Calculated properties

formula	symmetry	functional	remark	energy relative to the P312 order [meV/atom]
PtSe<sub>6</sub>SnTi	P-31c	MS-PBEl	doubtful: it includes the strain energy of another functional's geometry	-0.459